When La3YSc2O9 (space group P3m1) is calculated with MACE-MPA-0 (machine-learned potential) (remark: without LO-TO splitting), the top zone-centre optical mode is 629 cm-1. We ran PBEsol on tetragonal TiAu2 (space group I4/mmm) (+0.75% (110) biaxial strain) and found that its D(E) averaged from about 0.2 eV below to about 0.2 eV above EF is 0.616 states/eV per atom, its mean Fermi velocity ⟨vF⟩ is 2.132 10⁵ m/s, its spin polarization near EF is 34.06 %, its largest local spin magnetic moment μ_spin is 0.223 μB and its direction-averaged in-plane stress σip (positive for tension) is 2.724 GPa. We ran r2SCAN+rVV10 on monoclinic FeRu5Sn6 (space group C2/m) and found that its D(E) averaged from about 0.4 eV below to about 0.4 eV above EF is 0.599 states/eV per atom, its spin polarization near EF is -29.19 % and its largest local spin magnetic moment μ_spin is 2.983 μB. When Sc2H2ClBr3 (space group P3m1) is calculated with HSE06+D3, the calculated direct gap Eg,dir is 3.850 eV and the hole effective mass mh* harmonically averaged over directions is 1.552 m0. We ran PET-MAD-S 1.6 (machine-learned potential) on monoclinic Zn2HfZrN4 (space group P2/m) and found that its lowest q = 0 optical phonon frequency ν_opt (minus sign if imaginary) is 55.63 cm-1. When tetragonal LiCa2AlSe4 (space group I-4) is calculated with PBEsol (remark: without LO-TO splitting), the top zone-centre optical mode is 344 cm-1. When monoclinic Ba2PbZr3O9 (space group C2) is calculated with r2SCAN (remark: doubtful), the hole effective mass mh* harmonically averaged over directions is 1.460 m0. We ran r2SCAN+rVV10 on Mn2N (space group P-31m) and found that its average volume per atom is 9.9 Å³/atom. We ran PBEsol+DMFT on trigonal CoCu2Al3 (space group P-3m1) (keeping the PtCu2Al3 lattice) and found that its maximum dynamically screened moment of a d shell in the paramagnetic state is 0.145 μB, its maximum instantaneous local moment of a d shell is 1.323 μB and its quasi-particle mass in units of the bare band mass is 1.217. We ran r2SCAN+rVV10 on tetragonal antimony oxybromide (space group P4/nmm) (+3% (001) biaxial strain) and found that its hole effective mass mh* harmonically averaged over directions is 0.780 m0, its ΔE vs. the undeformed cell is 17.46 meV per atom and its direction-averaged in-plane stress σip (positive for tension) is 4.613 GPa. When trigonal ZrAs2O6F2 (space group P-3m1) (+2.4% [0001] uniaxial strain) is calculated with HSE06+D3, the unit cell dimension a is 5.673 Å, the c-axis lattice parameter is 6.242 Å, the calculated density is 3.580 g cm⁻³, the mean distance to the closest neighbouring atom is 1.700 Å, the minimum distance from As to its nearest neighbors is 1.654 Å and the largest As–ligand distance in the first coordination shell is 1.704 Å. We ran optB88-vdW on trigonal RbInBiH (space group P3m1) and found that its Hill shear modulus is 11.62 GPa, its aggregate Young's modulus Y (VRH) is 29.14 GPa, its elastic constant C11 is 49.46 GPa, its elastic constant C12 is 18.45 GPa, its elastic constant C13 is 10.68 GPa and its elastic constant C33 is 20.18 GPa. We ran HSE06 on tetragonal Be2CdHgSe4 (space group I-42m) and found that its effective mass of electrons is 0.16 m0. When Zn4PbTe5 (space group R-3m) is calculated with PET-OMat-S (machine-learned potential) (remark: without LO-TO splitting), the top zone-centre optical mode is 131 cm-1. We ran r2SCAN+rVV10 on Ti8NiCd3 (space group P4/mmm) and found that its E_f is -0.14 eV per atom. When α-gallia (+2.25% shear deformation between [11-20] and [1-100]) is calculated with PBEsol, the calculated direct gap Eg,dir is 2.884 eV. In experiments on unstrained Ga2O3 (corundum, R-3c), the smallest direct gap is 5.32 eV. We ran PBEsol on Ti2NbCu3 (space group Amm2) and found that its calculated density is 7.397 g cm⁻³, its mean distance to the closest neighbouring atom is 2.609 Å, its unit cell dimension a is 4.438 Å, its b-axis lattice constant is 2.705 Å, its c-axis lattice parameter is 14.19 Å and its average Cu-site bond length (12 nearest neighbors) is 2.686 Å. When hexagonal Ti4InN2S (space group P-6m2) (+1.2% (11-20) biaxial strain) is calculated with PBEsol+DMFT, the maximum dynamically screened moment of a d shell in the paramagnetic state is 0.131 μB, the maximum instantaneous local moment of a d shell is 1.554 μB and the quasi-particle mass in units of the bare band mass is 1.205. When GeSiO4 (space group P-421m) (+0.8% biaxial strain in the (100) plane) is calculated with rigid-ion Morse (force field), the ΔE vs. the undeformed cell is 2.029 meV per atom and the direction-averaged in-plane stress σip (positive for tension) is 4.527 GPa. When orthorhombic MnPt3Pd (space group Imm2) is calculated with HSE06 (remark: not the ground state), the magnetic moment is 1.17 Bohr magnetons per atom. We ran MS0 on W2Ir3Pt3 (space group P-6m2) (remark: doubtful: it includes the strain energy of another functional's geometry) and found that its E_f is -0.25 eV per atom. When rhombohedral Co2NiCu2 (space group R-3m) is calculated with SevenNet-0 (machine-learned potential), the Hill shear modulus is 47.20 GPa, the aggregate Young's modulus Y (VRH) is 131.6 GPa, the elastic constant C11 is 314.3 GPa, the elastic constant C12 is 190.0 GPa, the elastic constant C13 is 139.2 GPa and the elastic constant C33 is 305.0 GPa. We ran r2SCAN on hexagonal LiAgC2 (space group P-6m2) (-1.5% (0001) biaxial strain) and found that its average volume per atom is 15.8 Å³/atom. When CsRb2Au3Sb2 (space group R-3m) (on the lattice of CsK2Au3Sb2) is calculated with OFR2, the strong-absorption onset (α = 10 μm⁻¹) is 1.802 eV, the reflectance at 589 nm is 42.43 %, the index of refraction n for 589 nm light is 4.158, the extinction coefficient k at 589 nm is 1.512, the index of refraction n for 193 nm light is 1.241 and the extinction coefficient k at 193 nm is 1.284. We ran r2SCAN on trigonal Cs2La2TeSe3 (space group P3m1) and found that its calculated direct gap Eg,dir is 2.448 eV. We ran rMGGAC on trigonal Ga3AlSe3S (space group P3m1) (at a pressure of 4.5 GPa) and found that its median optical transition energy is 6.210 eV. We ran DD-RSH-CAM+SOC on monoclinic lanthanum disilicate (space group P21) and found that its calculated bandgap energy is 6.62 eV. We ran PBEsol on tetragonal Ba2VO4 (space group I4/mmm) and found that its unit cell dimension a is 3.904 Å, its c-axis lattice parameter is 13.23 Å, its calculated density is 6.417 g cm⁻³ and its mean distance to the closest neighbouring atom is 2.175 Å. We ran HSE06 on rhombohedral Pb3Hg2S5 (space group R3m) and found that its calculated bandgap energy is 1.25 eV. When rhombohedral Be4ZnTe5 (space group R-3m) is calculated with r2SCAN, the calculated density is 6.059 g cm⁻³, the mean distance to the closest neighbouring atom is 2.656 Å, the unit cell dimension a is 3.839 Å, the c-axis lattice parameter is 47.63 Å and the average Be-site bond length (6 nearest neighbors) is 2.698 Å. When monoclinic Ag2PbSiSe2Te2 (space group C2) is calculated with PBEsol, the hole effective mass mh* harmonically averaged over directions is 0.564 m0. We ran r2SCAN on trigonal La2Al2Pb3Ge (space group P3m1) and found that its D(E) averaged from about 0.2 eV below to about 0.2 eV above EF is 0.505 states/eV per atom.